## CuHg2BSe2S2 (space group P1)
r2SCAN meta-GGA results
ρ_calc: 6.957 g/cm³
mean nearest-neighbor separation: 2.178 angstrom
average S nearest-neighbor distance: 1.919 angstrom
average Se nearest-neighbor distance: 2.106 angstrom

## Y3Cu3AlIn2 (space group Amm2)
r2SCAN meta-GGA results
ρ_calc: 6.488 g/cm³
mean nearest-neighbor separation: 2.762 angstrom
cell parameter a: 3.918 angstrom
b: 12.80 angstrom
cell parameter along the c axis: 7.290 angstrom
mean bond length at the In site for 12-fold coordination: 3.085 angstrom

## Sn₂Ge₂Si₃C (space group Pm, #6)
r2SCAN meta-GGA results
ρ_calc: 4.596 g/cm³
mean nearest-neighbor separation: 2.267 angstrom
cell parameter a: 6.845 angstrom
b: 3.919 angstrom
cell parameter along the c axis: 13.09 angstrom
β angle of the conventional unit cell: 99.81 degrees

## Ti₂NbVPt₁₂ (space group I4/mmm, #139)
r2SCAN meta-GGA results
ρ_calc: 17.58 g/cm³
mean nearest-neighbor separation: 2.753 angstrom
cell parameter a: 5.561 angstrom
cell parameter along the c axis: 15.77 angstrom
mean bond length at the V site for 12-fold coordination: 2.792 angstrom
mean bond length at the Nb site for 12-fold coordination: 2.787 angstrom